- 4H-carborundum, C_Si–F_C complex, 4H polytype, charge +2, spin 1/2, on the hexagonal site of Si and the quasi-cubic site of C, about Cs symmetry, nucleus: Si with 4 C at 1.88 to 1.93 Å, 3.03 Å from the atom with the most spin, mean of 2 alike: PBEsol on HSE06 geometries spin density integrated over the atom's Voronoi cell 0.018 electrons
- Al2 cluster adsorbed on clean RuO₂(110), lowest total energy among the structures sampled, no cluster-surface reaction: r2SCAN+rVV10 (remark: this method missed its lab check; rests on an intact structure that is metastable against reacting with the surface; the slab's magnetism may be an artefact) Eb = [n E_adatom/slab − E_cluster/slab − (n − 1) E_slab]/n 0.32 eV, detachment energy of one atom to an isolated adatom 0.64 eV, formation energy per atom relative to the bulk metal -1.53 eV, Eb/n relative to isolated gas-phase atoms (positive = bound) 5.27 eV
- gas-phase reaction of Sn(N(CH₃)₂)4 with HCl to form Sn(N(CH₃)₂)3Cl and HN(CH₃)₂: PBE0-D3(BJ)//ωB97X-D3(BJ) ΔH_rxn at 298 K -101.9 kJ mol⁻¹
- TiN(111), with a full layer of O in the places of the next N, recoil ejection of N from the surface, N sitting 2.18 Å below the top atom, 6-fold coordinated to substrate Ti, kicked straight out along the normal, lateral cell area 0.93 nm², 0 K: r2SCAN pre-kick mean N-Ti bond length to the surface 2.13 Å, initial Bader charge of the N recoil atom -1.75 e, average QTAIM charge of the Ti atoms directly bonded to it before the impulse 1.89 e
- TiO₂(110) (rutile, fluorinated, terminal F: 5.2 nm⁻², bridging F: 5.2 nm⁻²), etch step *TiF + HF(g) → *TiF-F + H (on 1 O) (HF splitting its H-F bond), 1.15 nm² slab cell: HSE06-D3(BJ)//r2SCAN+rVV10 (remark: not checked against measurements; sensitive to the slab's thickness; the surface is metastable, as it has a lower form) activation energy Ea, referenced to the adsorbed state 1.37 eV, apparent activation barrier relative to the separated reactants 1.13 eV, reverse activation barrier, Ea,rev 0.25 eV, overall barrier (largest rise from any state to a later one) 1.37 eV
- NiSi (Pnma), As-H pair (As on Si's site and interstitial H), MnP type structure, 96-site supercell, 5.14 Å apart, sharing no host neighbours, H beside 3 Ni and 2 Si: r2SCAN change in total relaxation volume on association of the two defects 0.1 Å^3, max. displacement of a matrix atom 0.14 Å, q_Bader(As) -0.12 e, closest As-Ni contact 2.29 Å, off-center displacement of As 0.02 Å, q_Bader(H) -0.28 e
- amorphous Ga-Zn oxide (Ga:Zn = 2:1), H atom (of a hydroxyl; nearest O at 0.973 and 2.12 Å; its O has Ga at 1.93 Å (which has 5 O), Zn at 2.08 Å (5 O), Zn at 2.16 Å (5 O)) at interstitial H (charge +1; as a hydroxyl; nearest metals Zn at 2.4 Å, Ga at 2.4 Å, Ga at 2.5 Å, Zn at 2.6 Å and Ga at 2.7 Å): r2SCAN (remark: such values missed their lab check, which had only other elements; a learned potential made the glass) ²H C_Q 0.273 MHz, electric field gradient asymmetry parameter 0.03
- product adduct of the vapor-phase abstraction step AlH(CH₃)₂ + O → AlH(CH₂)(CH₃) + OH, 2S+1 = 3: ωB97M-V//ωB97X-D3(BJ) (remark: not checked against measurements) ΔH(298 K) relative to separated reactants -226.6 kJ mol⁻¹
- amorphous oxide of In and Zn in the atomic ratio 1:2, Zn atom (bonded to 4 O; 3.89 Å from the defect) at an O vacancy holding one H (charge -1; as H on metal; the missing O was bonded to 4 Zn; nearest metals Zn at 1.7 Å, Zn at 1.8 Å, Zn at 2.3 Å, Zn at 3.2 Å and Zn at 3.4 Å): r2SCAN (remark: not checked against measurements; a learned potential made the glass; it may ionize in a larger cell; metals trap two of the electrons, and in HSE06 such forms are almost never as stable as charge +1; includes a lasting rearrangement of the glass; without the cell's charged background, about 0.2 eV higher per unit of positive charge; with the core hole its sign may differ) initial-state Zn 1s core-level binding energy shift relative to the Zn average in the defect-free film 0.11 eV, change in the atom's initial-state Zn 1s binding energy on introducing the defect 0.15 eV
- pristine Mo(110), surface Mo atom (bonded to 10 Mo, and to C of the adsorbate; level with the adsorbate-free surface's top heavy atom) beside intact adsorbed Pt(MeCp)Me3, adsorbed at a surface density of 0.89 × 10¹⁴ per cm²: RPBE ΔSCF on r2SCAN+rVV10 geometries (remark: its lab check passed, but had no case like this; partly dissociated, with a bond stretched by over 18%) Mo 3d5/2 BE (vs. EF, one-point calibration to experiment) 227.72 eV, Mo 3d5/2 relative binding energy (substrate line set to zero) -0.18 eV
- zincblende gallium(III) antimonide, Be_Ga–V_Sb complex, charge 0, Cs symmetry, local vibrational mode: the 2nd highest of 3, mainly a stretch of Sb-Be: r2SCAN harmonic vibrational frequency 512 1/cm, harmonic mode frequency ω (64-site supercell, Brillouin zone sampled at one point) 515 1/cm
- Ce_Sn-doped Zn₂SnO₄ (P₄₁₂₂) at 25% site fraction, 3.1×10²¹ Ce/cm³, periodic dopants in charge state q = 0, undoped lattice parameters from r2SCAN, w/o SOC: TASK on r2SCAN geometries (remark: not checked against measurements) number of free charge carriers in the host bands per impurity atom 0.00
- H₂F₃⁻ attack on cluster-modeled low-k organosilicate (Si(OSiH₃)(CH₃)₂-OSiH₃) in water with Si-O bond rupture, microsolvated by 3 extra waters, 1 mol/L etchant, associative route: LC-ωPBE-D3(BJ)/SMD//B3LYP-D4 (remark: this method missed its lab check; a lower path may exist) effective activation Gibbs energy at 25 °C (maximum rise above the lowest preceding minimum, reactants included) 78.2 kJ mol⁻¹, base-10 logarithm of the per-bond Eyring rate in s⁻¹ at 25 °C and an etchant concentration of 1 mol L⁻¹ -0.9
- Nb4N3 (I4/mmm), Fe migration by the vacancy mechanism, on Nb's site, paired with a vacancy of Nb: r2SCAN Bader atomic charge of iron in the transition-state configuration 0.68 e, magnetic moment of Fe at the transition state 3.04 Bohr magnetons, transition-state relaxation volume -3.8 Å^3, d_min(Fe-N) at the TS 2.18 Å, d_min(Fe-Nb) at the TS 2.79 Å
- monoclinic gallia, Al_Ga–Li_Ga complex, charge state +1, total spin 3/2, Ga sites with CN = 4 (avg. Ga–O 1.84 Å) and CN = 6 (avg. 2.00 Å), point group ≈ C1: PBEsol on HSE06 geometries (remark: the ground state is unsure) total net spin on aluminum atoms -0.01 electrons, total net spin on gallium atoms -0.04 electrons, total net spin on lithium atoms -0.01 electrons, total net spin on oxygen atoms 3.05 electrons
- short-circuited Mo(110)/Pca2_1-Hf₀.₅Zr₀.₅O₂(001)/Mo(110) heterostructure, abrupt-interface single-domain slab with 8 cation planes, ordered cation arrangement, -1% equibiaxial strain, film lattice imposed in plane on bcc Mo, zero of polarization at cubic fluorite: r2SCAN+rVV10 (remark: this method missed its lab check; includes any change in the interface's bonding) change in the interfacial barrier EC − EF on ferroelectric switching (P away from minus toward the electrode) -0.17 eV, effective screening length -0.013 Å
- bare non-crystalline Al₂O₃, Si atom (in C4H12NSi; bonded to N and 2 C, and to O of the surface) of reacted SiMe3(NMe2) (split into C4H12NSi (on Al and O) and CH3 (on Al)), adsorbed at a surface density of 0.90 × 10¹⁴ per cm²: r2SCAN on r2SCAN+rVV10 geometries (remark: one small patch, and a learned potential made the glass; other products may be lower) Bader atomic charge q(Si) in the electronic ground state 2.94 e, Bader charge on Si in the core-hole state, including the charge of the hole 2.43 e, adsorbate Bader electron gain in the core-hole state (overstates charge transfer) 0.23
- wurtzite ZnO (P63mc), N on O's site next to S on O's site, charge +2, spin 1/2, about C1 symmetry, nucleus: O with 4 Zn at 1.96 to 1.99 Å, 3.05 Å from the atom with the most spin: HSE06 ¹⁷O HFC principal value Aii (lowest in magnitude) -2.72 MHz, intermediate-magnitude principal value of the ¹⁷O hyperfine tensor -2.81 MHz, oxygen-17 hyperfine interaction tensor eigenvalue farthest from zero -15.3 MHz, core contribution to the ¹⁷O Fermi contact term 3.49 MHz
- decomposition of adsorbed Al(N(CH₃)₂)Cl₂ to surface-bound Al(N(CH₃)₂)Cl and one Cl adatom on the Al-terminated (100) surface of NiAl: optB88-vdW//rev-vdW-DF2 (remark: this method puts whole depositions too far uphill) energy of reaction with all species adsorbed separately -0.10 eV
- protonolysis reaction ScBr₂Cl(g) + HCl(g) → ScBrCl₂(g) + HBr(g): collision-limit rate theory on PBE0-D3(BJ)//ωB97X-D3(BJ) (remark: the same calculation in ωB97M-V missed its lab check on rates; no saddle was found, and the real rate may be far lower) log10 of an upper bound on the high-pressure-limit rate coefficient in cm³ molecule⁻¹ s⁻¹ at 100 °C -9.8, log10 of an upper bound on the high-pressure-limit rate coefficient in cm³ molecule⁻¹ s⁻¹ at 200 °C -9.7, log10 of an upper bound on the high-pressure-limit rate coefficient in cm³ molecule⁻¹ s⁻¹ at 300 °C -9.7, log10 of an upper bound on the high-pressure-limit rate coefficient in cm³ molecule⁻¹ s⁻¹ at 400 °C -9.6
- free-standing (100) slab of antipolar orthorhombic (Pbca) HfO₂ with 6 cation layers, indexed in a 10.0 × 5.2 × 5.0 Å basis, double-sided replacement of oxygen with NH, 1 per side per 26 Å² cell: r2SCAN+rVV10 (remark: not checked against measurements; the bare film is only metastable) total-energy change per substitution of NH for O on the bare film, with uptake of NH₃ and release of H₂O (negative when energetically favoured) 1.153 eV
- amorphous In-Zn oxide (In:Zn = 2:1), Zn atom (neighbours O at 1.89, 1.96 and 1.97 Å; H at 1.73 Å; nearest metal In at 2.98 Å; 1.73 Å from the defect) at interstitial H (charge -1; as H on metal; nearest metals Zn at 1.7 Å, In at 2.1 Å, In at 2.2 Å, In at 3.0 Å and In at 3.0 Å): HSE06 ΔSCF on r2SCAN geometries (remark: not checked against measurements; a learned potential made the glass; usually not the lowest form at this charge; without the cell's charged background, about 0.2 eV higher per unit of positive charge) Zn 2p XPS binding energy shift vs. the mean over Zn atoms in the defect-free film -0.02 eV
- NbB2 (P6/mmm), F trapped at a vacancy of Nb: r2SCAN+rVV10 on rescaled r2SCAN geometries (remark: not checked against measurements; the real crystal is probably full of vacancies, unlike this ideal one) log10 of the vacancy concentration per host atom required to trap 50% of the F at 100 °C -47.6, log10 of the vacancy concentration per host atom required to trap 50% of the F at 400 °C -26.8, log10 of the vacancy concentration per host atom required to trap 50% of the F at 800 °C -17.1
- Al on Si's site near the interface of SiO2 on the polar faces of Al0.25Ga0.75N, 1.3 Å into the amorphous SiO2 from interface 2, the N face, (000-1), of Al0.25Ga0.75N against SiO2, at a site bonded to 1 N + 3 O: HSE06 (remark: one site in one model) net spin magnetic moment in charge state -1 0.00 Bohr magnetons, shortest bond length of the Al atom, to O, charge state -1 1.686 Å, q_IAO(Al), charge state -1 1.30 e
- cubic ordered Mg₀.₇₅Cd₀.₂₅Te (P4̄3m), Zr_Cd center, ordered phase of the alloy: DD-RSH-CAM minimum Zr–Te interatomic distance in charge state +2 2.76 Å, displacement of Zr from the lattice site in charge state +2 0.01 Å, minimum Zr–Te interatomic distance in charge state 0 2.88 Å, displacement of Zr from the lattice site in charge state 0 0.00 Å
- wurtzite GaN (P63mc), Sc on Ga's site next to Sc on Ga's site, charge 0, atom: Sc with 4 N at 2.05 to 2.07 Å, part of the defect: r2SCAN ΔSCF (remark: such values missed their lab check, which had only other elements) Sc 2p BE shift referenced to the scandium-on-gallium defect with charge 0 -0.04 eV, Sc 2p initial-state CLS vs. Sc_Ga (q = 0) -0.03 eV, final-state contribution to the Sc 2p core-level shift relative to Sc on the Ga site in charge state 0 -0.01 eV
- amorphous MgAl2O4, one Ar atom, at one cell's lowest site, centred 2.61 Å from the nearest atom of the undisturbed glass, closest contact Ar to O 2.78 Å, at rest: r2SCAN+rVV10 (remark: a learned potential made the glass) guest harm. vib. freq. (highest, glass fixed) 190 1/cm, 2nd highest harmonic frequency of the guest (host atoms fixed) 150 1/cm, harmonic vibrational frequency of the guest's 3rd highest mode with the glass atoms frozen 140 1/cm
- α-cristobalite SiO2(101) with 4.9 single silanols per nm², band of the symmetric C-H stretch of CH3 bonded to Si (3 modes per cell) at the reacting site before the step O-SiMe3* + GaMe3 → O-GaMe2* + SiMe4 (earlier: SiMe3(NMe2) binds at O-H and loses NMe2 as HNMe2), 1.6 nm² cell: PBEsol ⟨d⟩ of the stretching bonds 1.104 Å
- a regular Si-O bond near the interface of orthorhombic HfO2(100) on amorphous SiO2, 0.6 Å into the amorphous SiO2 from interface 1, total charge 0, reaction: Si-O + H2 → Si-H + H-O: HISS (remark: one path at one site in one model; may include a change elsewhere in the stack; not checked against measurements) Ea (forward) 2.89 eV, reverse energy barrier 0.64 eV, reaction energy 2.24 eV
- cubic ordered In₀.₂₅Al₀.₇₅P (P4̄3m), Cu_In center, ordered phase of the alloy: r2SCAN with HSE06 band edges (remark: less sure for a partly filled d or f shell; the host's gap may be too narrow; this method missed its lab check) (+1/0) donor level above the valence band 0.20 eV, (+1/0) donor level below the conduction band 2.20 eV, (0/−1) acceptor level above the valence band 0.82 eV, (0/−1) acceptor level below the conduction band 1.58 eV, (−1/−2) double acceptor level above the valence band 1.33 eV, (−1/−2) double acceptor level below the conduction band 1.07 eV
- Si vacancy near the interface of nitrided SiO₂ on the polar faces of 4H-SiC, 5.8 Å into the 4H-SiC from interface 1, the Si face, (0001), of 4H-SiC against nitrided SiO2, at a site bonded to 4 C: HSE06 (remark: one site in one model; the defect moves or rebonds away from this site; includes a wider rearrangement of the stack; this method missed its lab check) vertical (+1 → 0) level relative to the valence band maximum of 4H-SiC 2.48 eV, structural relaxation energy after vertical charging, q = +1 to q = 0 0.52 eV, vertical (0 → +1) level relative to the valence band maximum of 4H-SiC 1.44 eV, structural relaxation energy after vertical charging, q = 0 to q = +1 0.53 eV, ΔQ between the relaxed geometries of charge states +1 and 0 1.8 amu^½ Å
- P interfacial diffusion along the coincidence boundary between Ir(111) and 3C-SiC(111) terminated by Si, domain-matched at 4:3 surface unit cells, 30° twist, SiC carrying strains of 1.9% and 1.9%: r2SCAN (remark: this method missed its lab check; an idealized interface) energy of substitutional P relative to the lowest-energy P configuration there 0.00 eV, ΔE(P_Ir–V_Ir) vs. the lowest-energy P configuration there 0.86 eV, energy of interstitial or interstitialcy P above the most favourable P configuration there 1.71 eV